Simulation summary

When Hf2Zr2SO5 in P1 is calculated with MACE-MPA-0 (machine-learned potential) (remark: doubtful: the cell and its end members may not have kept one structure), the excess enthalpy over a mechanical mixture of C2/m HfZrS3 and C2/m HfZrO3 is -44.89 meV atom⁻¹.